- Al3As4In (space group P-43m): r²SCAN calculated E_g (direct) 1.882 eV
- calcite (CCaO3), (10-10)-plane biaxial strain: +1.5%: DFT-LDA calculated E_g (direct) 5.035 eV